formula  symmetry  case  method  remark  result
zincblende hafnium nitride  -  +1.2% biaxial strain in the (001) plane  PBE  -  density of states N(E) averaged over approximately EF ± 0.2 eV 0.328 states/eV per atom; mean magnitude of the group velocity on the Fermi surface 7.322 10⁵ m/s; strain energy 3.931 meV atom⁻¹; mean in-plane stress σ∥ (positive = tensile) 3.586 GPa
β-molybdenum digermanide  I4/mmm  -  SevenNet-l3i5 (machine-learned potential)  -  formation energy -0.17 eV/atom
TiCrCN  R3m  -  r²SCAN+rVV10  not the ground state  magnetic moment 0.62 μB per atom
SnSi₅  P3m1  -  HSE06  -  theoretical lowest direct bandgap 1.007 eV
CsRbO  F-43m  -  GW (G0W0@PBEsol)  -  theoretical lowest direct bandgap 3.381 eV
NbW₃S₇Se  Pm  +1.5% uniaxial strain along [010], other dimensions held  PBE+D3(BJ)  -  strain energy 2.616 meV atom⁻¹; σ_uniaxial (tensile > 0) 3.188 GPa
VSn₃O₈  P2  -  PET-OMat-S (machine-learned potential)  without LO-TO splitting  highest-frequency Γ mode without LO–TO splitting 697 cm⁻¹
ordered PtGe₀.₅Si₀.₅  Pmn2₁  -1.5% uniaxial strain along [010]  PBEsol  -  density of states N(E) averaged over approximately EF ± 0.2 eV 0.230 states/eV per atom; strain energy 1.767 meV atom⁻¹; σ_uniaxial (tensile > 0) -2.296 GPa